Simulation summary

Ge$_2$SbTi$_8$ (C2/m, no. 12) / r2SCAN meta-GGA / occupation n_3d per Ti atom: 3.0 / barycentre of the filled part of the Ti 3d band referenced to the Fermi energy: -1.44 eV / occupation n_4s per Ge atom: 1.4 / barycentre of the filled part of the Ge 4s band referenced to the Fermi energy: -9.34 eV / occupation n_4p per Ge atom: 3.3 / barycentre of the filled part of the Ge 4p band referenced to the Fermi energy: -3.27 eV
LiS$_4$Sm$_2$Tl (Cmcm, no. 63) / HSE06 hybrid DFT (remark: 4f levels left out) / calculated energy band gap: 2.19 eV
CaIrO$_6$Tl$_2$ (P2$_1$/c, no. 14) / r2SCAN meta-GGA / Tl 6s partial density of states at the Fermi level per eV per Tl atom: 0.077 / Tl 6p partial density of states at the Fermi level per eV per Tl atom: 0.042 / Ca 3d partial density of states at the Fermi level per eV per Ca atom: 0.019 / Ir 5d partial density of states at the Fermi level per eV per Ir atom: 0.88 / O 2p partial density of states at the Fermi level per eV per O atom: 0.12
CaMg$_2$Pt (Pnma, no. 62) / r2SCAN meta-GGA / formation energy from the elements: -0.68 eV/atom